First-principles data

HSE06 ΔSCF on r2SCAN+rVV10 geometries run on hydroxylated anatase TiO2(001) surface (4.7 terminal OH/nm²), Ti atom (in C6H18N3O3Ti; bonded to 3 N, and to O of the surface) of the adsorbed product of the step O-Ti(NMe2)3* + O3 → O-Ti(NMe2)2(NMeCH2-OOOH)* (earlier: Ti(NMe2)4 binds at O-H and loses NMe2 as HNMe2), θ = 0.78 nm⁻² (remark: not checked against measurements; the real surface's full reconstruction is left out; the product may have lower forms; less sure for a transition metal in a compound) finished: core-level Ti 2p3/2 binding-energy shift (relative to Ti bonded to 4 N in gaseous Ti(NMe2)4) = 0.87 eV
r2SCAN ΔSCF on r2SCAN+rVV10 geometries run on bare TiN (100) substrate, surface Ti atom (bonded to 5 N, and to Al of the adsorbate; 0.1 Å below the adsorbate-free surface's top heavy atom) beside the adsorbed product of the step AlMe2Cl → AlMeCl* + Me*, θ = 0.86 nm⁻² (remark: its lab check passed, but had no case like this; the program warned about the relaxation's electronic state; the product may have lower forms) finished: Ti 2p3/2 binding energy shift relative to the substrate peak = -0.10 eV, initial-state Ti 2p3/2 chemical shift referenced to the substrate signal = -0.25 eV, final-state contribution to the Ti 2p3/2 core-level shift relative to the substrate peak = 0.15 eV